Simulation summary

DFT (LDA) run on Mg3SeTe2 (I-4m2) finished: C33 = 51.36 GPa, C44 = 18.18 GPa, Voigt-Reuss-Hill Poisson ratio ν_VRH = 0.361, aggregate compressional wave velocity V_P = 4.068 km s⁻¹, transverse elastic wave velocity in the polycrystal = 1.897 km s⁻¹, θ_D from elastic constants = 204.2 K
HSE06+D3(BJ) run on zirconium disulfide (ZrS2) (P6_3mc), in the unit cell of ZrSe2 finished: C33 = 13.41 GPa, C44 = 4.93 GPa, Voigt-Reuss-Hill Poisson ratio ν_VRH = 0.164
DFT-PBEsol run on Sc5Sb4Se (I4/m) finished: C33 = 177.2 GPa, C44 = 27.64 GPa, Voigt-Reuss-Hill Poisson ratio ν_VRH = 0.262, aggregate compressional wave velocity V_P = 4.844 km s⁻¹, transverse elastic wave velocity in the polycrystal = 2.752 km s⁻¹, θ_D from elastic constants = 318.1 K
DFT-PBEsol run on ZrGe2 (P6222) finished: C33 = 324.9 GPa, C44 = 69.22 GPa, Voigt-Reuss-Hill Poisson ratio ν_VRH = 0.211, aggregate compressional wave velocity V_P = 5.754 km s⁻¹, transverse elastic wave velocity in the polycrystal = 3.481 km s⁻¹, θ_D from elastic constants = 440.3 K
DFT-HSE06 run on Co3AlSc2 (R-3m) (remark: doubtful: it relaxed to a cell whose proportions differ from the given one's by over 8%) finished: C33 = 254.6 GPa, C44 = 30.08 GPa, Voigt-Reuss-Hill Poisson ratio ν_VRH = 0.355, aggregate compressional wave velocity V_P = 5.893 km s⁻¹, transverse elastic wave velocity in the polycrystal = 2.796 km s⁻¹, θ_D from elastic constants = 389.7 K
DFT-HSE06 run on Al4NiAgRu2 (P4mm) finished: C33 = 192.3 GPa, C44 = 90.32 GPa, Voigt-Reuss-Hill Poisson ratio ν_VRH = 0.269, aggregate compressional wave velocity V_P = 6.115 km s⁻¹, transverse elastic wave velocity in the polycrystal = 3.439 km s⁻¹, θ_D from elastic constants = 476.7 K
DFT-PBEsol run on Fr4CdP2 (R-3m) finished: C33 = 30.89 GPa, C44 = 4.62 GPa, Voigt-Reuss-Hill Poisson ratio ν_VRH = 0.306, aggregate compressional wave velocity V_P = 1.974 km s⁻¹, transverse elastic wave velocity in the polycrystal = 1.043 km s⁻¹, θ_D from elastic constants = 97.53 K
DFT-r2SCAN run on Ti4MoN5 (I4/mmm) finished: C33 = 634.6 GPa, C44 = 116.7 GPa, Voigt-Reuss-Hill Poisson ratio ν_VRH = 0.271, aggregate compressional wave velocity V_P = 9.248 km s⁻¹, transverse elastic wave velocity in the polycrystal = 5.184 km s⁻¹, θ_D from elastic constants = 808.2 K
DFT-r2SCAN run on AgCo2Ti2 (P4/mbm) finished: C33 = 312.4 GPa, C44 = 63.49 GPa, Voigt-Reuss-Hill Poisson ratio ν_VRH = 0.309, aggregate compressional wave velocity V_P = 5.834 km s⁻¹, transverse elastic wave velocity in the polycrystal = 3.069 km s⁻¹, θ_D from elastic constants = 426.4 K
DFT-HSE06 run on Ca4AsSe2Cl (I4/mmm) finished: C33 = 73.58 GPa, C44 = 25.42 GPa, Voigt-Reuss-Hill Poisson ratio ν_VRH = 0.219, aggregate compressional wave velocity V_P = 5.008 km s⁻¹, transverse elastic wave velocity in the polycrystal = 3.003 km s⁻¹, θ_D from elastic constants = 332.9 K
HISS run on Pd6TaMg (P4/mmm) finished: C33 = 238.8 GPa, C44 = 98.74 GPa, Voigt-Reuss-Hill Poisson ratio ν_VRH = 0.286, aggregate compressional wave velocity V_P = 4.942 km s⁻¹, transverse elastic wave velocity in the polycrystal = 2.704 km s⁻¹, θ_D from elastic constants = 362.8 K
DFT-r2SCAN run on CrScC2 (P4/nmm) finished: C33 = 489.5 GPa, C44 = 71.55 GPa, Voigt-Reuss-Hill Poisson ratio ν_VRH = 0.300, aggregate compressional wave velocity V_P = 8.342 km s⁻¹, transverse elastic wave velocity in the polycrystal = 4.455 km s⁻¹, θ_D from elastic constants = 678.9 K